DFT results

In the lab, undoped NiF2 (P42/mnm) shows a band gap of 9.0 eV. With RS-DDH, we obtain for antimony replacing nickel (Sb$_{\mathrm{Ni}}$) in rutile nickel(II) fluoride (1 in 8) a calculated largest energy gap near the Fermi level of 3.530 eV, a net spin magnetic moment per cell of 3 μ_B and a maximum site-projected spin moment of 1.802 μ_B.

Calculations on yttrium replacing scandium (Y$_{\mathrm{Sc}}$) (5-fold site) in Sc$_3$AlO$_6$ (#12) (1 in 12) with HSE yield a calculated largest energy gap near the Fermi level of 5.096 eV and a calculated gap between the highest occupied and lowest unoccupied levels of 5.096 eV.

With r²SCAN, we obtain for HfZr3O8 (P-4m2) a calculated largest energy gap near the Fermi level of 4.676 eV and a calculated gap between the highest occupied and lowest unoccupied levels of 4.676 eV.

With rSCAN, we obtain for gold replacing tin (Au$_{\mathrm{Sn}}$) (next to 3 S and 3 Se) in Pb$_3$Sn$_3$S$_4$Se$_2$ (#2) (1 in 9) (remark: doubtful: the cells may differ in a second way, such as a distortion that only some of them made, so their differences needn't come from the stated change) a calculated largest energy gap near the Fermi level of 0.485 eV.